{"compound": "Y3Fe2Ge7", "space_group": "P2/m", "system": "neutral Fe interstitial, 24-atom cell", "method": "HSE06", "near-Fermi-level density of states (DOS, window half-width ≈ 0.4 eV) [states/eV per atom]": 0.321, "spin polarization near the Fermi level [%]": -21.28, "net magnetic moment of the simulation cell (spin only) [Bohr magnetons]": 9.815, "largest on-site spin moment [Bohr magnetons]": 2.360}
{"compound": "La4Ni4Ge2AsP", "space_group": "No. 44", "method": "SevenNet-0 (machine-learned potential)", "B0 [GPa]": 95}
{"compound": "BaAu2Si", "space_group": "I41/amd", "method": "PBEsol", "formation energy per atom [eV per atom]": -0.49}
{"compound": "Ti2NiAu", "space_group": "P4mm", "method": "r2SCAN", "atomic volume [A^3/atom]": 15.1}
{"compound": "Zr7CN6", "space_group": "No. 12", "system": "neutral vacant Zr site (site 1 of 4), 42-atom host supercell", "method": "r2SCAN+SOC", "near-Fermi-level density of states (DOS, window half-width ≈ 0.4 eV) [states/eV per atom]": 0.260}
{"compound": "(001)-oriented Sr2In2Al surface", "space_group": "No. 12", "system": "10.5 Å thick film", "method": "HSE12", "near-Fermi-level density of states (DOS, window half-width ≈ 0.2 eV) [states/eV per atom]": 0.345}
{"compound": "RhF3", "space_group": "Fd-3m", "system": "neutral F vacancy, 32-atom cell", "method": "HSE06", "remark": "doubtful", "computed energy gap between occupied and unoccupied states [eV]": 0.850}
{"compound": "scheelite-type YVO4", "space_group": "No. 88", "system": "H-on-O substitution, 12.5% H doping", "method": "WC", "computed energy gap between occupied and unoccupied states [eV]": 0.310}
{"compound": "Cs2HfBrI5", "space_group": "No. 107", "system": "neutral I antisite on the Hf site, 36-atom host supercell", "method": "HSE06", "computed energy gap between occupied and unoccupied states [eV]": 1.028, "net magnetic moment of the simulation cell (spin only) [Bohr magnetons]": 1, "largest on-site spin moment [Bohr magnetons]": 0.283}
{"compound": "(10-10)-oriented YNiSn surface", "space_group": "No. 189", "system": "12.5 Å thick film", "method": "r2SCAN", "mean nearest-neighbor separation [angstrom]": 2.725, "vertical distance between the film's topmost and bottommost nuclei [angstrom]": 11.09, "minimum distance between any two atoms [angstrom]": 2.604}
{"compound": "PdGeS3", "space_group": "No. 12", "system": "Ga-on-Ge substitution, site fraction 1/6", "method": "M11-L", "computed largest energy gap near the Fermi level [eV]": 1.416, "computed energy gap between occupied and unoccupied states [eV]": 0.000}
{"compound": "Ba2Au3CuAs4", "space_group": "No. 21", "system": "Cd-on-Au substitution (5-fold site), site fraction 1/9", "method": "r2SCAN+SOC", "near-Fermi-level density of states (DOS, window half-width ≈ 0.4 eV) [states/eV per atom]": 0.344}
{"compound": "Sc2Ni4GaGe3", "space_group": "No. 115", "system": "Cd-on-Ga substitution, site fraction 1/4", "method": "HSE06", "near-Fermi-level density of states (DOS, window half-width ≈ 0.4 eV) [states/eV per atom]": 0.451}
{"compound": "Al7P3As4", "space_group": "P1", "system": "Ge substituting for As (site 4 of 4), 1 in 8", "method": "optB86b-vdW", "remark": "doubtful: it includes the strain energy of another functional's geometry", "substitution energy E_sub [eV]": 1.76}
{"compound": "In4GaPSb4", "space_group": "No. 8", "system": "neutral In antisite on the Sb site (site 1 of 4), 30-atom supercell, referenced to the pure elements", "method": "PBEsol", "energy of formation [eV]": 1.39}
{"compound": "Sc2SeS", "space_group": "R3m", "system": "(11-20) surface, 10.9 Å film", "method": "PET-OMat-S (machine-learned potential)", "surface formation energy [J m⁻²]": 1.00}
{"compound": "KNaSn2Cl6", "space_group": "No. 146", "method": "HSEsol", "computed largest energy gap near the Fermi level [eV]": 3.259, "computed energy gap between occupied and unoccupied states [eV]": 3.259}
{"compound": "Pd6Cu2Ge", "space_group": "No. 12", "method": "r2SCAN+D3(BJ)-ATM", "near-Fermi-level density of states (DOS, window half-width ≈ 0.4 eV) [states/eV per atom]": 0.511}
{"compound": "TaWMo2S8", "space_group": "No. 6", "system": "neutral vacant S site (site 5 of 8), 24-atom supercell, referenced to the pure elements", "method": "r2SCAN+D3(BJ)", "energy of formation [eV]": 3.64}
{"compound": "(101)-oriented RhPtCu4 surface", "space_group": "No. 123", "system": "10.5 Å thick film", "method": "WC", "computed bandgap [eV]": 0.00}
{"compound": "Ni4Cu3", "space_group": "I4/mmm", "system": "(100) surface, 6.2 Å film", "method": "MACE-MPA-0 (machine-learned potential)", "surface formation energy [J m⁻²]": 2.19}
{"compound": "CoPdSi4", "space_group": "R-3m", "system": "neutral Co vacancy, 24-atom cell", "method": "HSE06", "near-Fermi-level density of states (DOS, window half-width ≈ 0.4 eV) [states/eV per atom]": 0.170}
{"compound": "(100)-oriented Pb7S3Se4 surface", "space_group": "No. 12", "system": "8.6 Å thick film", "method": "LDA", "computed Eg (direct) [eV]": 0.457}
{"compound": "Zn7S4Se3", "space_group": "No. 8", "system": "Al-on-Zn substitution (site 4 of 7), site fraction 1/14", "method": "r2SCAN", "computed largest energy gap near the Fermi level [eV]": 2.205, "computed energy gap between occupied and unoccupied states [eV]": 0.000}
{"compound": "Ba2SiSe3S", "space_group": "No. 4", "method": "MACE-MPA-0 (machine-learned potential)", "formation energy per atom [eV per atom]": -1.52}
{"compound": "CaMgSi2P4", "space_group": "No. 82", "method": "PBEsol", "harmonic mean of the directional hole effective masses [mₑ]": 0.499}
{"compound": "BaCaCdSb2", "space_group": "Cmc21", "system": "neutral Ba vacancy, 30-atom cell", "method": "r2SCAN", "average outward displacement of the defect's nearest neighbors [angstrom]": 0.021, "maximum change in position of a host atom [angstrom]": 0.255}
{"compound": "CsSnGaF6", "space_group": "No. 1", "system": "neutral vacant F site (site 2 of 6), 27-atom host supercell", "method": "r2SCAN", "remark": "doubtful: differences from other cells or methods may come from unequal k-meshes, smearings or other settings", "largest on-site spin moment [Bohr magnetons]": 0.356}
{"compound": "B5P2AsSb2", "space_group": "C2", "system": "(100) surface, 7.7 Å film", "method": "HISS", "conduction band minimum below the vacuum level [eV]": 4.37}
{"compound": "HfZr2TaN4", "space_group": "No. 156", "system": "neutral vacant Hf site, 32-atom supercell, referenced to the pure elements", "method": "HSE06", "remark": "doubtful: it includes the strain energy of another functional's geometry", "energy of formation [eV]": 2.44}
{"compound": "CoNi7", "space_group": "Fm-3m", "system": "neutral Ni vacancy (next to 12 Ni), 32-atom cell, Ni-rich", "method": "PBEsol", "energy of formation [eV]": 1.64}
{"compound": "Mo3Co", "space_group": "No. 223", "method": "PBEsol", "formation energy per atom [eV per atom]": 0.06}